Ga$_2$Al$_4$IrCe [P4/mmm, #123]; PET-OMat-S (machine-learned potential); formation energy per atom: -0.62 eV atom⁻¹
ZnCd$_2$S$_2$Se [P3m1, #156], under 6 GPa; HSE06@PBE; calculated lowest direct bandgap: 1.691 eV
CuS$_2$ [R$\bar{3}$m, #166]; r2SCAN+D3(BJ); volumetric mass density: 4.424 g/cc; mean nearest-neighbour distance: 2.324 Å; a: 3.380 Å; cell parameter along the c axis: 14.54 Å; ⟨d$_{NN}$⟩ (S site, 3-fold coordination): 2.324 Å [expt.: CuS2 (pyrite type, Pa-3): density 4.24 g/cm³]
K2ZnSnSe4 [I-42m]; GGA-PBEsol; ε(0): 10.2
MoTi$_4$N$_5$ [I4/mmm, #139]; MACE-MPA-0 (machine-learned potential); lowest optical phonon frequency at Γ (imaginary shown as negative): 80.98 cm-1
AgRh$_5$ [Cmmm, #65]; BEEF-vdW; N(E) within ~0.2 eV of E$_F$: 1.891 states/eV per atom
Mn$_3$GeTe$_4$ [I$\bar{4}$2m, #121], with the lattice vectors of Cu$_3$GeTe$_4$; HSE; calculated VBM–CBM gap: 0.00 eV
TlZr$_5$ [Cmmm, #65]; GGA-PBEsol; calculated VBM–CBM gap: 0.00 eV